## Se-doped SiGe (F-43m, 3.7×10²⁰ cm⁻³, 1.56% of Ge sites substituted), ordered alloy, neutral dopants in a periodic supercell, undoped r2SCAN lattice parameters, without SOC
r²SCAN results
remark: not checked against measurements; its carriers are neither clearly free nor bound
energy of the L valley above the CBM (undoped): 0.421 eV

## Sn-doped GaAs (F-43m, 6.9×10²⁰ cm⁻³, 3.12% of As sites substituted), periodically repeated neutral dopants, lattice constants fixed at the undoped r2SCAN values, no SOC
r²SCAN results
remark: not checked against measurements
energy of the L valley above the CBM (undoped): 0.409 eV
change with doping in the height of the L valley above the conduction band edge: -0.010 eV

## SiGe (F-43m) with Be on 1.56% of the Si sites (3.7×10²⁰ cm⁻³), ordered alloy, periodic array of neutral dopants, at the undoped r2SCAN lattice, no spin-orbit coupling
r²SCAN results
remark: not checked against measurements
energy of the L valley above the CBM (undoped): 0.421 eV
change with doping in the height of the L valley above the conduction band edge: -0.005 eV

## GaP (F-43m) with Si on 1.56% of the Ga sites (3.9×10²⁰ cm⁻³), periodic array of neutral dopants, at the undoped r2SCAN lattice, no spin-orbit coupling
r²SCAN results
remark: not checked against measurements
energy of the L valley above the CBM (undoped): 0.184 eV
change with doping in the height of the L valley above the conduction band edge: 0.015 eV
energy separation of the Γ valley from the lowest conduction band minimum in the undoped crystal: 0.486 eV
change with doping in the energy of the zone-centre valley relative to the conduction band edge: -0.003 eV

## GaAs (F-43m) with Sn on 1.56% of the As sites (3.4×10²⁰ cm⁻³), periodic array of neutral dopants, at the undoped r2SCAN lattice, no spin-orbit coupling
r²SCAN results
remark: not checked against measurements; its carriers are neither clearly free nor bound
energy of the L valley above the CBM (undoped): 0.410 eV
change with doping in the height of the L valley above the conduction band edge: -0.012 eV

## AlSb (F-43m) with a substitutional magnesium concentration of 1.1×10²¹ cm⁻³ (6.25% of the aluminum sublattice), neutral dopant repeated periodically, cell clamped at the dopant-free r2SCAN+rVV10 lattice, SO coupling ignored
TASK on r2SCAN geometries results
remark: not checked against measurements
energy of the L valley above the CBM (undoped): 0.373 eV
energy separation of the Γ valley from the lowest conduction band minimum in the undoped crystal: 0.956 eV
change with doping in the energy of the zone-centre valley relative to the conduction band edge: 0.025 eV

## GaP (F-43m) with a substitutional beryllium concentration of 1.5×10²¹ cm⁻³ (6.25% of the gallium sublattice), periodically repeated neutral dopants, lattice constants fixed at the undoped r2SCAN values, no SOC
HSE06 on r2SCAN geometries results
remark: not checked against measurements
energy of the L valley above the CBM (undoped): 0.238 eV
change with doping in the height of the L valley above the conduction band edge: -0.001 eV
energy separation of the Γ valley from the lowest conduction band minimum in the undoped crystal: 0.505 eV
change with doping in the energy of the zone-centre valley relative to the conduction band edge: 0.007 eV

## GaSb (F-43m) with S on 6.25% of the Sb sites (1.1×10²¹ cm⁻³), periodic array of neutral dopants, at the undoped r2SCAN+rVV10 lattice, no spin-orbit coupling
r²SCAN results
remark: not checked against measurements
energy of the L valley above the CBM (undoped): 0.195 eV
change with doping in the height of the L valley above the conduction band edge: 0.304 eV
energy of the Δ valley (0.81 of the way from Γ to X) above the conduction band minimum in the undoped host: 0.559 eV
change with doping in the height above the conduction band edge of the valley lying 0.81 of the way from Γ to X: 0.314 eV